Calculated properties

With r2SCAN meta-GGA, we obtain for Ag2CdSiSe2S2 (Fmm2, No. 42) a highest longitudinal-optic (LO) polar mode frequency of 498 1/cm.
Calculations on Zn3V2TeO10 (P21/c, No. 14) with r2SCAN meta-GGA yield a highest longitudinal-optic (LO) polar mode frequency of 1049 1/cm.
Calculations on CaZnF4 (I41/amd, No. 141) with r2SCAN meta-GGA yield a highest longitudinal-optic (LO) polar mode frequency of 583 1/cm.
Calculations on SrAsF5 (Pbcm) with r2SCAN meta-GGA yield a highest longitudinal-optic (LO) polar mode frequency of 614 1/cm.